- amorphous InGaZnO4 (cooled at 270 K/ps), Ga atom (bonded to 4 O; 3.28 Å from the defect) at interstitial H (charge +1; as a hydroxyl; nearest metals Zn at 2.5 Å, In at 2.8 Å, In at 2.8 Å, Ga at 3.0 Å and In at 3.1 Å): LAK on r2SCAN geometries (remark: such values missed their lab check; a learned potential made the glass) quadrupole coupling C_Q of ⁷¹Ga 18.9 MHz